Crystal; Symmetry; Case; Method; Remark; Result; observed
ordered Ga0.125Al0.875; No. 65; uniaxial strain ε = -1% along [010]; DFT (PBEsol); -; density of states N(E) averaged over approximately E_F ± 0.2 eV 0.419 states/eV per atom; -
Al12WNbTa2; No. 47; under 10 GPa; DFT (PBEsol); -; V/N 14.5 Å³/atom; -
Cd4Se3Te; P4/mmm; -; DFT-LDA; -; E_form -0.38 eV per atom; -
Pu2C3-type Y2C3; -; +2.25% equibiaxial strain in (001), other strain components zero; r2SCAN meta-GGA; -; calculated band-gap energy 0.00 eV; unstrained Y2C3 (Pu2C3 type, I-43d): band gap = 0 eV (a metal, no gap)
Ti2SnBa3O9; No. 35; -; r2SCAN meta-GGA; -; E_form -3.10 eV per atom; -
beta-CrPO4; Cmcm; -3% biaxial strain in the (001) plane; DFT (PBEsol); not the ground state; electron band mass 1.34 m₀; -
WVGe2Si2; No. 123; ε_biax = +1% in the (001) plane; r2SCAN meta-GGA; -; "a 3.265 angstrom; c-axis lattice parameter 7.927 angstrom; ρ 8.571 g cm⁻³; average nearest-neighbour interatomic distance 2.559 angstrom; shortest Ge–neighbor distance in the first coordination shell 2.590 angstrom; d_max from Ge to its first coordination shell 2.748 angstrom"; -
NbTaMgO6; No. 113; ε_biax = -1.5% in the (100) plane; r2SCAN meta-GGA; -; hole conductivity effective mass (directional harmonic mean) 2.203 m₀; -